| crystal | case | functional | remark | activation energy of permeability (per atom, from Cl2 gas) [eV] |
|---|---|---|---|---|
| one chlorine atom introduced into the amorphous Al60Ti40 structure | mean over cells, without zero-point energy | PBEsol on rescaled r2SCAN geometries | not checked against measurements; the chain of hops may not join up in DFT; for H in metallic glasses such barriers are mostly above the measured ones; a learned potential made the glass | 1.18 |